Computed values

| Crystal | Case | Method | Remark | Calculated electron-induced band gap change in the pristine host (jellium model, equal carrier density) [eV] | Increase in the optical gap ΔEg,opt (undoped host, equal electron density in jellium) [eV] | Optical effective mass m*_opt of the dopant-free host with as many extra electrons and a uniform neutralizing background [m_0] | Intraband plasma frequency of the pure host at equal electron doping with a homogeneous neutralizing background [eV] |
|---|---|---|---|---|---|---|---|
| P6_3mc GaN with a substitutional Hf_Ga concentration of 6.1×10²⁰ cm⁻³ (1.39% of Ga sites) | neutral dopants arranged periodically, fixed undoped r2SCAN cell, without spin-orbit interaction | TASK on r²SCAN geometries | the same calculation in HSE06 missed its lab check | -0.024 | 1.050 | 0.362 | 1.53 |